Relaxed structures from a DFT study of N on O's site next to N on O's site in Ga2O3 (C2/m); at a 3-fold site of O

They can include metastable forms, forms that only their symmetry keeps from distorting, and reference structures, such as a clean host or a free molecule. Many lattices were held, and may come from another functional. Learned potentials proposed many of the starting structures, and made any amorphous part.

A supercell with the defect (32 Ga, 2 N and 46 O atoms, charge +2), relaxed in r2SCAN:
80
Lattice="-7.5171 -1.5199 5.6388 -6.1283 7.5996 -0.0022 -4.7395 -7.5996 -5.6432" pbc="T T T"
O -8.847 -2.968 -5.22
Ga -6.953 -6.086 -4.583
Ga -6.934 -3.003 -4.559
O -5.041 -6.091 -4.274
O -11.178 -1.508 -4.251
Ga -4.031 -4.577 -4.006
Ga -10.154 -0.002 -3.979
Ga -10.198 -3.02 -3.919
O -7.33 -4.556 -3.481
O -7.38 -7.578 -3.412
O -7.308 -1.512 -3.395
O -9.688 -6.088 -2.252
O -9.666 -3.044 -2.166
O -3.554 -1.603 -2.194
O -9.616 -0.022 -2.235
O -9.677 3.033 -2.235
Ga -6.798 -4.58 -1.728
Ga -12.97 0.002 -1.671
Ga -6.812 1.522 -1.677
Ga -12.965 -3.023 -1.642
Ga -6.807 -1.504 -1.631
O -11.956 -4.538 -1.363
O -5.854 -3.051 -1.351
O -11.955 -1.508 -1.373
O -5.773 0.02 -1.407
O -11.946 1.508 -1.398
O -5.792 3.044 -1.439
Ga -10.027 -7.588 -1.067
Ga -10.062 -4.597 -1.088
Ga -10.043 -1.513 -1.065
Ga -10.03 1.519 -1.12
Ga -3.933 -3.089 -1.033
Ga -3.892 -0.104 -0.999
O -8.149 -4.631 -0.427
O -8.141 1.543 -0.375
O -8.154 4.556 -0.356
O -14.302 -3.051 -0.337
O -14.283 -0.006 -0.342
O -8.129 -1.527 -0.248
O -2.053 -0.031 -0.225
O -10.204 0.031 0.22
O -4.128 1.527 0.243
O -10.212 -6.069 0.328
O -16.359 -1.514 0.331
O -10.231 3.044 0.35
O -10.166 -2.985 0.414
O -4.115 -1.543 0.37
Ga -8.259 -3.207 0.835
Ga -8.365 0.104 0.994
Ga -14.471 1.476 1.043
Ga -8.324 3.089 1.029
Ga -14.486 -1.532 1.058
Ga -8.355 6.08 1.114
O -6.402 3.051 1.346
O -12.556 -4.582 1.354
O -6.465 -3.044 1.435
O -12.573 -1.559 1.367
Ga -11.587 -0.027 1.43
O -6.483 -0.02 1.402
O -12.546 1.507 1.412
Ga -5.449 1.504 1.626
Ga -11.556 -3.077 1.672
Ga -5.444 -1.522 1.673
Ga -11.534 3.033 1.688
O -8.68 -4.552 2.16
O -14.839 -0.008 2.205
O -8.703 1.603 2.189
O -8.708 4.566 2.228
N -9.303 -0.908 2.669
N -10.471 -0.612 2.965
O -11.063 6.087 3.428
O -11.094 3.032 3.475
Ga -14.368 3.046 3.944
Ga -8.218 1.557 3.962
Ga -8.187 -1.494 4.204
O -13.356 4.572 4.221
O -7.201 0.039 4.268
Ga -11.432 4.603 4.59
Ga -11.515 1.688 4.799
O -9.607 1.465 5.22

A supercell with the defect (32 Ga, 2 N and 46 O atoms, charge +2), relaxed in HSE06:
80
Lattice="-7.5171 -1.5199 5.6388 -6.1283 7.5996 -0.0022 -4.7395 -7.5996 -5.6432" pbc="T T T"
O -8.845 -2.97 -5.207
Ga -6.95 -6.084 -4.578
Ga -6.927 -2.998 -4.555
O -5.035 -6.091 -4.28
O -11.174 -1.508 -4.258
Ga -4.037 -4.575 -4.011
Ga -10.159 -0.003 -3.985
Ga -10.208 -3.02 -3.922
O -7.3 -4.553 -3.479
O -7.356 -7.575 -3.405
O -7.284 -1.511 -3.392
O -9.712 -6.089 -2.256
O -9.696 -3.046 -2.169
O -3.578 -1.604 -2.191
O -9.64 -0.025 -2.242
O -9.704 3.029 -2.238
Ga -6.788 -4.58 -1.725
Ga -12.965 0.003 -1.665
Ga -6.802 1.524 -1.673
Ga -12.959 -3.025 -1.636
Ga -6.797 -1.504 -1.628
O -11.965 -4.542 -1.359
O -11.961 -1.509 -1.368
O -5.774 0.021 -1.401
O -11.95 1.507 -1.392
O -5.793 3.047 -1.432
O -5.857 -3.051 -1.345
Ga -10.032 -7.586 -1.07
Ga -10.069 -4.602 -1.093
Ga -10.046 -1.516 -1.069
Ga -10.031 1.515 -1.129
Ga -3.933 -3.094 -1.035
Ga -3.895 -0.11 -0.992
O -8.151 -4.63 -0.44
O -8.142 1.54 -0.388
O -8.156 4.551 -0.367
O -14.305 -3.052 -0.345
O -8.127 -1.531 -0.258
O -14.287 -0.004 -0.349
O -2.058 -0.029 -0.224
O -10.198 0.029 0.22
O -10.208 -6.068 0.337
O -16.355 -1.516 0.338
O -4.129 1.531 0.254
O -10.161 -2.987 0.424
O -4.114 -1.54 0.384
O -10.229 3.048 0.36
Ga -8.255 -3.219 0.823
Ga -8.361 0.11 0.987
Ga -14.467 1.47 1.048
Ga -8.324 3.094 1.031
Ga -14.482 -1.533 1.06
Ga -8.354 6.084 1.123
O -6.399 3.051 1.342
O -12.548 -4.578 1.351
O -6.464 -3.047 1.428
O -12.565 -1.56 1.359
Ga -11.581 -0.034 1.422
O -6.482 -0.021 1.397
O -12.533 1.497 1.41
Ga -5.46 1.504 1.623
Ga -11.554 -3.075 1.673
Ga -5.455 -1.524 1.669
Ga -11.541 3.03 1.688
O -8.652 -4.558 2.159
O -14.813 -0.012 2.209
O -8.679 1.604 2.186
O -8.681 4.571 2.232
N -9.304 -0.901 2.675
N -10.47 -0.619 2.959
O -11.089 6.091 3.423
O -11.122 3.038 3.475
Ga -14.362 3.05 3.945
Ga -8.219 1.555 3.961
Ga -8.193 -1.486 4.213
O -13.37 4.583 4.222
O -7.209 0.04 4.276
Ga -11.436 4.61 4.584
Ga -11.519 1.699 4.811
O -9.613 1.467 5.21

A supercell with the defect (32 Ga, 2 N and 46 O atoms, charge +2), relaxed in PBEsol:
80
Lattice="-7.5171 -1.5199 5.6388 -6.1283 7.5996 -0.0022 -4.7395 -7.5996 -5.6432" pbc="T T T"
O -8.848 -2.967 -5.219
Ga -6.952 -6.086 -4.577
Ga -6.931 -3.003 -4.557
O -5.039 -6.091 -4.273
O -11.178 -1.508 -4.253
Ga -4.031 -4.577 -4.005
Ga -10.156 -0.003 -3.98
Ga -10.202 -3.02 -3.919
O -7.333 -4.555 -3.48
O -7.388 -7.577 -3.409
O -7.314 -1.513 -3.395
O -9.682 -6.086 -2.252
O -9.663 -3.044 -2.168
O -3.544 -1.601 -2.195
O -9.609 -0.023 -2.239
O -9.67 3.034 -2.235
Ga -6.794 -4.58 -1.729
Ga -12.969 0.003 -1.67
Ga -6.811 1.522 -1.675
Ga -12.965 -3.023 -1.643
Ga -6.804 -1.503 -1.633
O -11.96 -4.538 -1.363
O -5.854 -3.051 -1.351
O -11.958 -1.509 -1.375
O -5.775 0.02 -1.407
O -11.947 1.508 -1.396
O -5.796 3.046 -1.44
Ga -10.026 -7.587 -1.071
Ga -10.065 -4.596 -1.091
Ga -10.044 -1.514 -1.07
Ga -10.028 1.518 -1.126
Ga -3.933 -3.088 -1.036
Ga -3.891 -0.099 -1.003
O -8.148 -4.632 -0.429
O -8.142 1.541 -0.373
O -8.154 4.557 -0.356
O -14.302 -3.052 -0.337
O -14.283 -0.006 -0.339
O -8.126 -1.529 -0.249
O -2.052 -0.028 -0.22
O -10.204 0.028 0.216
O -4.13 1.529 0.245
O -10.212 -6.068 0.328
O -16.359 -1.515 0.329
O -10.231 3.042 0.349
O -10.165 -2.984 0.413
O -4.115 -1.542 0.368
Ga -8.253 -3.209 0.832
Ga -8.365 0.099 0.999
Ga -14.47 1.475 1.049
Ga -8.324 3.087 1.031
Ga -14.487 -1.533 1.062
Ga -8.357 6.081 1.12
O -6.403 3.05 1.347
O -12.553 -4.581 1.354
O -6.461 -3.046 1.437
O -12.571 -1.561 1.365
Ga -11.587 -0.028 1.427
O -6.481 -0.02 1.402
O -12.544 1.504 1.416
Ga -5.452 1.503 1.629
Ga -11.554 -3.077 1.672
Ga -5.445 -1.522 1.671
Ga -11.532 3.03 1.69
O -8.685 -4.551 2.158
O -14.846 -0.009 2.208
O -8.714 1.601 2.191
O -8.715 4.566 2.228
N -9.3 -0.904 2.673
N -10.474 -0.616 2.961
O -11.056 6.089 3.425
O -11.089 3.031 3.476
Ga -14.37 3.05 3.942
Ga -8.22 1.557 3.962
Ga -8.186 -1.492 4.207
O -13.358 4.575 4.217
O -7.202 0.041 4.268
Ga -11.432 4.605 4.584
Ga -11.521 1.689 4.802
O -9.609 1.464 5.221

A supercell with the defect (32 Ga, 2 N and 46 O atoms, charge +2), relaxed in RPBE:
80
Lattice="-7.5171 -1.5199 5.6388 -6.1283 7.5996 -0.0022 -4.7395 -7.5996 -5.6432" pbc="T T T"
O -8.859 -2.97 -5.238
Ga -6.958 -6.088 -4.575
Ga -6.944 -3.011 -4.555
O -5.044 -6.091 -4.259
O -11.183 -1.51 -4.237
Ga -4.023 -4.578 -4
Ga -10.149 -0.004 -3.971
Ga -10.191 -3.021 -3.915
O -7.389 -4.56 -3.475
O -7.434 -7.579 -3.41
O -7.364 -1.518 -3.392
O -9.632 -6.082 -2.256
O -9.608 -3.04 -2.172
O -3.495 -1.601 -2.204
O -9.562 -0.021 -2.238
O -9.618 3.038 -2.239
Ga -6.806 -4.579 -1.733
Ga -12.976 0.004 -1.678
Ga -6.818 1.519 -1.681
Ga -12.973 -3.022 -1.648
Ga -6.819 -1.504 -1.636
O -5.79 3.044 -1.463
O -11.95 -4.534 -1.375
O -5.852 -3.049 -1.363
O -11.952 -1.509 -1.389
O -5.773 0.016 -1.424
O -11.941 1.51 -1.412
Ga -10.014 -7.587 -1.078
Ga -10.052 -4.589 -1.092
Ga -10.038 -1.512 -1.073
Ga -10.021 1.523 -1.129
Ga -3.928 -3.084 -1.043
Ga -3.887 -0.096 -1.013
O -8.137 -4.63 -0.409
O -8.13 1.545 -0.359
O -14.292 -3.053 -0.326
O -14.27 -0.006 -0.328
O -8.144 4.561 -0.34
O -8.12 -1.522 -0.23
O -2.04 -0.032 -0.22
O -10.217 0.032 0.216
O -4.137 1.522 0.226
O -10.221 -6.066 0.317
O -16.372 -1.514 0.317
O -10.241 3.038 0.333
O -10.177 -2.98 0.403
O -4.127 -1.545 0.354
Ga -8.263 -3.197 0.857
Ga -8.37 0.096 1.009
Ga -8.329 3.084 1.038
Ga -14.499 -1.533 1.069
Ga -14.481 1.483 1.056
Ga -8.365 6.076 1.123
O -12.563 -4.586 1.367
O -12.582 -1.559 1.385
Ga -11.596 -0.02 1.436
O -6.483 -0.016 1.419
O -12.557 1.514 1.433
O -6.405 3.049 1.36
O -6.466 -3.044 1.459
Ga -5.437 1.504 1.632
Ga -11.555 -3.078 1.674
Ga -5.439 -1.519 1.676
Ga -11.522 3.033 1.69
O -8.741 -4.54 2.169
O -14.897 -0.006 2.211
O -8.761 1.601 2.199
O -8.767 4.561 2.233
N -9.302 -0.918 2.665
N -10.471 -0.602 2.969
O -11.005 6.085 3.421
O -11.033 3.02 3.466
Ga -14.38 3.046 3.943
Ga -8.218 1.559 3.961
Ga -8.178 -1.5 4.199
O -7.191 0.039 4.249
O -13.345 4.566 4.199
Ga -11.42 4.597 4.576
Ga -11.51 1.677 4.778
O -9.597 1.46 5.231
